Simulation summary

Crystal & System & Theory & Remark & Quadrupole coupling C_Q of ¹¹⁵In [MHz] & Field-gradient asymmetry η \\
\hline
low-density a-InGaZnO₄ model with ρ = 5.53 g·cm⁻³ & In atom (bonded to 5 O at 2.07 to 2.23 Å), no defects, quench #4 & DFT (r2SCAN) & such values missed their lab check, which had only other elements; a learned potential made the glass & 125 & 0.84 \\